Within rev-vdW-DF2, triclinic Bi5Sb3C6H12Te10Cl4 (space group P1, No. 1) (remark: with spin-orbit coupling) is found to have a formation energy with respect to competing phases of 31 meV/atom.

rhombohedral Re3H (space group R-3c, No. 167) was studied in r²SCAN (remark: with spin-orbit coupling), where its formation energy with respect to competing phases equals 42 meV/atom.

monoclinic TiNbO4 (space group C2/c, No. 15) was studied in r2SCAN+U, where its formation energy with respect to competing phases equals 68 meV/atom.

Within r²SCAN, rhombohedral Ti3Nb2C3N2 (space group R-3m, No. 166) is found to have a formation energy with respect to competing phases of 26 meV/atom and an electronic density of states at the Fermi level N(E_F) of 0.35 per eV per atom.

Within r²SCAN, CsTlZrTe2Se (space group P21/c) is found to have a formation energy with respect to competing phases of -1 meV/atom.

Within r2SCAN+rVV10, Ba2Sr2Bi3SnO12 (space group R-3) is found to have a formation energy with respect to competing phases of 38 meV/atom and an electronic density of states at the Fermi level N(E_F) of 0.16 per eV per atom.

RaPbDyTaO6 (space group P21/c) was studied in r²SCAN, where its formation energy with respect to competing phases equals 29 meV/atom.

orthorhombic MgSiAs2 (space group Pna21, No. 33) was studied in r²SCAN, where its formation energy with respect to competing phases equals -18 meV/atom.

tetragonal SiSeS (space group I41/a, No. 88) was studied in r²SCAN, where its formation energy with respect to competing phases equals 26 meV/atom.

ReTc2Si (space group P4/mmm) was studied in r²SCAN, where its formation energy with respect to competing phases equals 68 meV/atom and its electronic density of states at the Fermi level N(E_F) equals 0.63 per eV per atom.

Within r²SCAN, trigonal AgCrP2S6 (space group P312, No. 149) is found to have a formation energy with respect to competing phases of 33 meV/atom.

monoclinic Si3B11 (space group Cm, No. 8) was studied in r²SCAN, where its formation energy with respect to competing phases equals 31 meV/atom and its electronic density of states at the Fermi level N(E_F) equals 0.20 per eV per atom.